Within AM05, InAl5Sb6 (P31m) (-2.4% biaxial strain in the (10-10) plane) is found to have a hole mass (harmonic mean over directions) of 0.210 m_e, an energy relative to the unstrained cell of 11.36 meV/atom and a mean in-plane stress, positive in tension of -2.511 GPa.
Au2HfS3 (Cc) was studied in PET-OMat-S (machine-learned potential), where its lowest optical phonon at the zone centre (negative if imaginary) equals 16.93 cm⁻¹.
monoclinic B<sub>3</sub>In<sub>4</sub>P<sub>7</sub> (Cm, monoclinic) (lattice fixed to that of Ga<sub>4</sub>B<sub>3</sub>P<sub>7</sub>) was studied in HSE06, where its calculated smallest direct gap equals 0.211 eV.
Within PBE+D3(BJ), tetragonal CGeSi<sub>2</sub> (P-4m2, tetragonal) (biaxial ε<sub>∥</sub> = +2%, (001) plane) is found to have a lowest optical phonon at the zone centre (negative if imaginary) of 148.1 cm⁻¹.
Fe5CoB6 (Amm2) (+2.4% biaxial strain in the (100) plane) was studied in PBE (remark: doubtful), where its energy relative to the unstrained cell equals 9.250 meV/atom.
Within PBEsol, tetragonal ordered Hg<sub>0.2</sub>Mg<sub>0.8</sub>Te (I-4, tetragonal) is found to have an electron effective mass of 0.16 electron masses.
trigonal BiCuInSn (P3m1, trigonal) was studied in PET-OMat-S (machine-learned potential) (remark: without LO-TO splitting), where its highest zone-center phonon equals 134 cm⁻¹.
SrSnSe2 (R-3m) was studied in LDA, where its calculated band gap equals 0.96 eV.
pyrochlore Gd<sub>2</sub>Mo<sub>2</sub>O<sub>7</sub> was studied in PBEsol, where its volume equals 12.4 Å³ per atom.
tetragonal NbO<sub>6</sub>Pb<sub>2</sub>Ru (P4/mmm, tetragonal) was studied in PBE, where its volume equals 13.1 Å³ per atom.
Within PBE, trigonal ordered Cd<sub>0.5</sub>Zn<sub>0.5</sub>S (P3m1, trigonal) is found to have an elastic constant C33 of 113.8 GPa and an elastic constant C44 of 19.55 GPa.
Within optB88-vdW, WReS2Se2 (P3m1, no. 156) is found to have a formation energy of -0.52 eV per atom.